Computed values

## Sr2HfZrO6 (space group I4/m), (100) surface, 8.6 Å film
DFT (PBEsol) results
avg. NN distance rNN: 2.107 angstrom
film thickness (nucleus to nucleus): 7.654 angstrom
shortest interatomic distance d_min: 1.924 angstrom

## Ga5As4Sb (space group R3m), (11-20) surface, 8.3 Å film
DFT (PBE) results
avg. NN distance rNN: 2.495 angstrom
film thickness (nucleus to nucleus): 7.361 angstrom
shortest interatomic distance d_min: 2.457 angstrom

## tetragonal GeO2 (0 0 1) (space group I4_1/amd, #141), film thickness 9.1 Å
DFT (PBEsol) results
avg. NN distance rNN: 1.887 angstrom
film thickness (nucleus to nucleus): 7.817 angstrom
shortest interatomic distance d_min: 1.868 angstrom

## orthorhombic YGe3 (0 0 1) (space group Cmcm, #63), film thickness 5.8 Å
r2SCAN meta-GGA results
avg. NN distance rNN: 2.604 angstrom
film thickness (nucleus to nucleus): 4.137 angstrom
shortest interatomic distance d_min: 2.444 angstrom

## monoclinic AgAlCl4 (space group C2/m, #12), two-dimensional (2D) nanosheet, 2-layer-thick film
PBE+D3(BJ) results
avg. NN distance rNN: 2.387 angstrom
thickness between the outermost atoms: 8.426 angstrom
average layer spacing d_avg: 5.669 angstrom

## wurtzite AlSb (10-10) (space group P6_3mc, #186), film thickness 15.0 Å
DFT (PBEsol) results
avg. NN distance rNN: 2.648 angstrom
film thickness (nucleus to nucleus): 13.14 angstrom
shortest interatomic distance d_min: 2.585 angstrom

## orthorhombic TiOBr (space group Pmmn, #59), two-dimensional (2D) nanosheet, 2-layer-thick film
r2SCAN+rVV10 results
avg. NN distance rNN: 2.197 angstrom
thickness between the outermost atoms: 13.19 angstrom
average layer spacing d_avg: 8.011 angstrom

## rhombohedral WMo6 (11-20) (space group R-3, #148), film thickness 5.9 Å
DFT (PBEsol) results
avg. NN distance rNN: 2.584 angstrom
film thickness (nucleus to nucleus): 4.737 angstrom
shortest interatomic distance d_min: 2.571 angstrom

## monoclinic Ni3Sn4 (0 0 1) (space group C2/m, #12), film thickness 5.0 Å
DFT-LDA results
avg. NN distance rNN: 2.506 angstrom
film thickness (nucleus to nucleus): 2.938 angstrom
shortest interatomic distance d_min: 2.488 angstrom

## C54 TiGe2 (0 1 0), film thickness 4.3 Å
r2SCAN meta-GGA results
avg. NN distance rNN: 2.615 angstrom
film thickness (nucleus to nucleus): 3.443 angstrom
shortest interatomic distance d_min: 2.604 angstrom

## Sc2Nb2AuAg (space group Cm), (010) surface, 4.5 Å film
DFT (PBE) results
avg. NN distance rNN: 2.801 angstrom
film thickness (nucleus to nucleus): 3.258 angstrom
shortest interatomic distance d_min: 2.437 angstrom

## TiGeSi (space group Fdd2), (010) surface, 8.6 Å film
DFT (PBEsol) results
avg. NN distance rNN: 2.539 angstrom
film thickness (nucleus to nucleus): 6.693 angstrom
shortest interatomic distance d_min: 2.514 angstrom

## tetragonal ordered In0.75Ga0.25Bi (0 0 1) (space group I-42m, #121), film thickness 4.9 Å
DFT (PBEsol) results
avg. NN distance rNN: 2.976 angstrom
film thickness (nucleus to nucleus): 3.647 angstrom
shortest interatomic distance d_min: 2.929 angstrom

## tetragonal HgIn2 (1 0 0) (space group I4/mmm, #139), film thickness 5.1 Å
DFT (PBEsol) results
avg. NN distance rNN: 3.123 angstrom
film thickness (nucleus to nucleus): 3.562 angstrom
shortest interatomic distance d_min: 3.019 angstrom

## trigonal Li2HfN2 (10-11) (space group P-3m1, #164), film thickness 7.5 Å
DFT (PBE) results
avg. NN distance rNN: 1.941 angstrom
film thickness (nucleus to nucleus): 8.822 angstrom
shortest interatomic distance d_min: 1.834 angstrom

## Zn2Al3, slab model of the (010) surface, slab thickness ca. 14 Å, Miller indices {110} in the underlying cubic lattice, Sn substitution at the outermost Al positions
DFT (PBEsol) results
avg. NN distance rNN: 2.746 angstrom
thickness between the outermost atoms: 13.18 angstrom
substituent–host nearest-neighbor distance in the film: 2.958 angstrom